DFT results

GeTe(11-20) [R3m] with a BaTe(100) [Fm-3m] overlayer by r2SCAN+rVV10 with HSE06 band edges → hole barrier from BaTe into GeTe -0.809 eV, electron barrier from GeTe into BaTe 0.530 eV
WS2(0001) [P63/mmc] with a LaAlO3(0001) [R-3c] overlayer by r2SCAN+rVV10 with HSE06 band edges → hole barrier from LaAlO3 into WS2 -1.86 eV, electron barrier from WS2 into LaAlO3 1.88 eV
LaFeO3(110) [Pnma] with a SiO2(10-10) [P3221] overlayer by r2SCAN+rVV10 with HSE06 band edges → hole barrier from SiO2 into LaFeO3 -1.93 eV, electron barrier from LaFeO3 into SiO2 2.27 eV
P-3m1 BaMg2As2(0001) on P63/mmc GaSe(0001) by r2SCAN+rVV10 with HSE06 band edges → hole barrier from BaMg2As2 into GaSe 1.44 eV, electron barrier from GaSe into BaMg2As2 1.22 eV
ZrO2(100) [Pca21] with a BiVO4(010) [C2/c] overlayer by r2SCAN+rVV10 with HSE06 band edges → hole barrier from BiVO4 into ZrO2 0.610 eV, electron barrier from ZrO2 into BiVO4 -1.75 eV
SrSi6N8(010) [Imm2] with a CdTe(111)A [F-43m] overlayer, lattice match 3 by r2SCAN+rVV10 with HSE06 band edges → hole barrier from CdTe into SrSi6N8 0.867 eV, electron barrier from SrSi6N8 into CdTe -2.28 eV
Bi2Te2Se(0001) [R-3m] with an Al2O3(0001) [R-3c] overlayer by r2SCAN+rVV10 with HSE06 band edges → hole barrier from Al2O3 into Bi2Te2Se -2.40 eV, electron barrier from Bi2Te2Se into Al2O3 5.50 eV
GaN(110) [F-43m] with an YFeO3(001) [Pnma] overlayer by r2SCAN+rVV10 with HSE06 band edges → hole barrier from YFeO3 into GaN -0.976 eV, electron barrier from GaN into YFeO3 -0.350 eV
CeO2(111) [Fm-3m] with a KLaO2(0001) [R-3m] overlayer by r2SCAN+rVV10 with HSE06 band edges → hole barrier from KLaO2 into CeO2 1.97 eV, electron barrier from CeO2 into KLaO2 3.62 eV
Sr3GeO(100) [Pnma] with a GaAs(110) [F-43m] overlayer by r2SCAN+rVV10 with HSE06 band edges → hole barrier from GaAs into Sr3GeO -0.851 eV, electron barrier from Sr3GeO into GaAs -0.203 eV
AlF3(10-14) [R-3c] with a ZnF2(110) [P42/mnm] overlayer by r2SCAN+rVV10 with HSE06 band edges → hole barrier from ZnF2 into AlF3 1.48 eV, electron barrier from AlF3 into ZnF2 -3.11 eV
Sb2S3(100) [Pnma] with a NaCl(100) [Fm-3m] overlayer by r2SCAN+rVV10 with HSE06 band edges → hole barrier from NaCl into Sb2S3 -1.92 eV, electron barrier from Sb2S3 into NaCl 2.98 eV